formula; space group; theory; Bader partial charge averaged over Rb sites [e]; Bader partial charge averaged over Mn sites [e]; Bader partial charge averaged over Se sites [e]
rubidium manganese selenide (Rb₂Mn₃Se₄); No. 72; r2SCAN+rVV10; 0.81; 1.03; -1.18